Simulation summary

ordered Mg$_{0.5}$Cd$_{0.5}$Al$_{2}$O$_{4}$ in F-43m, cubic by PBEsol+D3 (remark: doubtful) -> hole mass (harmonic mean over directions) 1.044 m_e
InGaO$_{3}$ in C2/m, monoclinic by r2SCAN meta-GGA (remark: doubtful) -> hole mass (harmonic mean over directions) 1.719 m_e
Cu$_{3}$TeS$_{3}$Cl in R3m, rhombohedral, under +3% shear between [1-100] and [11-20] by WC -> hole mass (harmonic mean over directions) 0.823 m_e
ordered Sc$_{0.6}$In$_{0.4}$N in I4/mmm, tetragonal, +1.5% [001] uniaxial strain by DFT (PBE) -> hole mass (harmonic mean over directions) 0.530 m_e, energy relative to the unstrained cell 1.731 meV/atom, uniaxial stress, positive in tension 3.102 GPa